When Pd3Pt3Ge8 (P2/m, monoclinic) (P2/m-ordered, unlike-pair fraction 0%) is calculated with PET-OMat-S (machine-learned potential), the volume is 18.2 Å³ per atom.